Calculated properties

initially bare GaAs(110), after adsorbing 11.8 F per nm², 1.35 nm² cell by r2SCAN+rVV10 (remark: a rebuilt layer, which a real surface needn't reach; from a provisional projection) → back-bond strength as mean ICOHP before modification, Ga–As bonds that stay intact at surface Ga bonding to 1 added F -4.89 eV, final-state average ICOHP of the unbroken back bonds to As of surface Ga atoms having 1 added F neighbors -5.08 eV